Computed values

crystal  space group  method  calculated onset above band gap [eV]  onset of direct absorption at 10 per μm [eV]  direct absorption at 589 nm [per μm]  efficiency of an ideal solar cell 0.5 μm thick by direct absorption [%]
Li4Mn3SbP4O16  P1, #1  r2SCAN+U shifted to the HSE06 gap  1.16  3.73  0.00  0.9